Calculated properties

formula; symmetry; system; functional; remark; result
antiperovskite Y3InC; -; conduction electrons; HSE06 + SOC; -; "S at carrier concentration 1e+18 cm⁻³ and T = 300 K -37 uV/K; S at carrier concentration 1e+19 cm⁻³ and T = 300 K -39 uV/K; S at carrier concentration 1e+20 cm⁻³ and T = 300 K -46 uV/K; S at carrier concentration 1e+21 cm⁻³ and T = 300 K -30 uV/K"
trigonal barium strontium antimonide (BaSr2Sb2); P-3m1, trigonal; p-type conduction; r2SCAN + SOC; The undoped crystal's own electrons and holes change the coefficient by 10 μV/K or more up to 10¹⁸ per cm³ at 900 K, and the second set's often at heavier doping and lower temperature too. Those values hang on the gap, and on giving electrons and holes the same relaxation time. r2SCAN usually makes a gap too narrow. HSE06 gives these bands a gap of 1.58 eV; peak relaxation-time-normalized power factor at 300 K with S at least 100 μV K⁻¹ in absolute value 7.8 ×10¹⁰ W/(m K² s)
rhombohedral Ni2FeSbO6; R3, rhombohedral; -; r2SCAN+U; -; "root-mean-square displacement of nickel along the c axis at 298 K 0.066 angstrom; rms displacement of Ni perpendicular to c at 298 K 0.062 angstrom; root-mean-square displacement of iron along the c axis at 298 K 0.064 angstrom; rms displacement of Fe perpendicular to c at 298 K 0.062 angstrom; root-mean-square displacement of antimony along the c axis at 298 K 0.053 angstrom; rms displacement of Sb perpendicular to c at 298 K 0.051 angstrom"
monoclinic AlCl3 (aluminum chloride); C2/m, monoclinic; p-type conduction; HSE06 + SOC; -; "maximum power factor per unit relaxation time (PF/τ) at 300 K 16 ×10¹⁰ W/(m K² s); maximum power factor per unit relaxation time (PF/τ) at 600 K 28 ×10¹⁰ W/(m K² s); maximum power factor per unit relaxation time (PF/τ) at 900 K 32 ×10¹⁰ W/(m K² s)"